Computed values

When the (0001) surface of CuI [P-3m1] (ending in I over Cu) is calculated with r2SCAN+rVV10, the surface relaxation Δz of the outer I atoms (relative to the slab center, outward positive) is 0.01 angstrom.
When the (101) facet of CuIrSiS4 [Imma] (terminated by a half layer of Si, with Cu beneath) is calculated with r2SCAN meta-GGA, the surface relaxation Δz of the outer Si atoms (relative to the slab center, outward positive) is 0.04 angstrom.
We ran r2SCAN meta-GGA on the (001) facet of Sc2Zr2O7 [C2/m] (terminated by a half layer of Sc, with 2 O beneath) and found that its surface relaxation Δz of the outer Sc atoms (relative to the slab center, outward positive) is -1.16 angstrom.
When the (110) facet of BaMg2Si2O7 [C2/c] (terminated by a half layer of O, with O beneath) is calculated with r2SCAN meta-GGA, the surface relaxation Δz of the outer O atoms (relative to the slab center, outward positive) is -0.11 angstrom.
When the (0001) facet of Ba3ZnNb2O9 [P-3m1] (terminated by a half layer of Zn, with BaO3 beneath) is calculated with r2SCAN meta-GGA, the surface relaxation Δz of the outer Zn atoms (relative to the slab center, outward positive) is -0.64 angstrom.
When the (001) facet of BaRuO4F [P-1] (terminated by 2 O, with Ru beneath) is calculated with r2SCAN meta-GGA, the surface relaxation Δz of the outer O atoms (relative to the slab center, outward positive) is 0.13 angstrom.
We ran r2SCAN meta-GGA on the (001) facet of AgBF4 [Pnma] (F-terminated, with F and Ag beneath) and found that its surface relaxation Δz of the outer F atoms (relative to the slab center, outward positive) is -0.02 angstrom.
When the (201) surface of Th2FeB10 [Pbam] (ending in 2 B over B) is calculated with r2SCAN meta-GGA, the surface relaxation Δz of the outer B atoms (relative to the slab center, outward positive) is -0.15 angstrom.
When the (110) facet of Ti5RhSb2 [I4/mcm] (terminated by a half layer of Ti2Sb2, with 2 Ti beneath) is calculated with r2SCAN meta-GGA, the surface relaxation Δz of the outer Ti atoms (relative to the slab center, outward positive) is -0.26 angstrom and the surface relaxation Δz of the outer Sb atoms (relative to the slab center, outward positive) is 0.07 angstrom.
We ran r2SCAN meta-GGA on the (11-20) facet of Y6WO12 [R-3] (Y-terminated, with O beneath) and found that its surface relaxation Δz of the outer Y atoms (relative to the slab center, outward positive) is -0.23 angstrom.
When the (100) facet of ErPtAl [Pnma] (Er-terminated, with Al beneath) is calculated with r2SCAN meta-GGA, the surface relaxation Δz of the outer Er atoms (relative to the slab center, outward positive) is -0.22 angstrom.
When the (011) facet of Sn(SeO3)2 [P2_1/c] (O-terminated, with Se and O beneath) is calculated with r2SCAN meta-GGA, the surface relaxation Δz of the outer O atoms (relative to the slab center, outward positive) is -0.33 angstrom.
We ran r2SCAN+rVV10 on the (011) facet of Sc3Sb2Te [Immm] (terminated by a half layer of Te, with Sc beneath) and found that its surface relaxation Δz of the outer Te atoms (relative to the slab center, outward positive) is 0.13 angstrom.
We ran r2SCAN meta-GGA on the (10-11) facet of Pd3B [P6_322] (terminated by a half layer of Pd, with Pd and Pd beneath) and found that its surface relaxation Δz of the outer Pd atoms (relative to the slab center, outward positive) is -0.12 angstrom.
When the (110) facet of cubic In2Ge2O7 (terminated by a half layer of O, with a half layer of InGe, a half layer of O and InGeO3 beneath) is calculated with r2SCAN meta-GGA, the surface relaxation Δz of the outer O atoms (relative to the slab center, outward positive) is -0.08 angstrom.
When the (100) surface of BiCuPtS3 [P212121] (ending in Bi over Cu, 3 S, Bi, 2 Pt, Cu and 3 S) is calculated with r2SCAN meta-GGA, the surface relaxation Δz of the outer Bi atoms (relative to the slab center, outward positive) is -0.21 angstrom.